SnRu2Se4 in Pc was studied in r²SCAN+rVV10, where its V/N equals 19.3 A^3/atom.
Within DFT-HSE06, Sr2NbMoO6 in I4/m is found to have a V/N of 12.9 A^3/atom.
ZnGa2TiO6 in P21/c was studied in DFT-r2SCAN, where its V/N equals 10.8 A^3/atom.
Ti2VNi9 in P-6m2 was studied in DFT-r2SCAN, where its V/N equals 11.2 A^3/atom.
FeIrGa in Pnma was studied in r²SCAN+rVV10, where its V/N equals 13.5 A^3/atom.
Within DFT-r2SCAN, GeRuSiO6 in P-421m is found to have a V/N of 9.2 A^3/atom.
Within DFT-r2SCAN, Sr2MnGeO6 in Fm-3m is found to have a V/N of 11.0 A^3/atom.
NbRu6Ga5 in Cmmm was studied in DFT-r2SCAN, where its V/N equals 13.8 A^3/atom.